Calculated properties

According to r²SCAN, Ba2ZnIn3 in Cm (lattice fixed to that of Ba2MgIn3) has an electron-phonon resistivity at 300 K of 80.5 μΩ·cm.